DFT results

MACE-MPA-0 (machine-learned potential) run on Pd₂PtNi₁₂ (C2/m) finished: Voigt–Reuss–Hill shear modulus = 88.10 GPa, polycrystalline Young's modulus (Hill) = 231.4 GPa, maximum zone-centre vibrational frequency of the computational cell = 268.5 cm⁻¹, ΔE_mix vs. R-3m PdNi₄ and R-3m PtNi₄ = -1.703 meV/atom, VRH Poisson's ratio = 0.313, longitudinal sound speed in the polycrystalline material = 5.628 km s⁻¹
DFT (PBE) run on HgInAlO₄(11-20) slab (R3m), thickness t = 6.7 Å finished: conduction band minimum below the vacuum level = 4.95 eV